Computed values

## Nd3S4 (I-43d)
HSE results
remark: 4f levels left out
calculated electronic band gap: 0.00 eV

## cubic ThCoSb (F-43m)
HSE results
calculated electronic band gap: 1.14 eV

## orthorhombic RbBaPO$_4$ (Pnma)
HSE results
calculated electronic band gap: 6.97 eV

## rhombohedral NiRuRhIr (R3m)
HSE results
calculated electronic band gap: 0.00 eV

## monoclinic Ba$_2$ZrSe$_4$ (P2$_1$/m)
HSE results
calculated electronic band gap: 2.76 eV

## hexagonal Li$_2$CuAs (P6$_3$/mmc)
HSE results
calculated electronic band gap: 0.00 eV

## AlP2O6F (C2/c)
HSE results
calculated electronic band gap: 7.76 eV

## rhombohedral Mg$_2$NiWO$_6$ (R3)
HSE results
calculated electronic band gap: 4.13 eV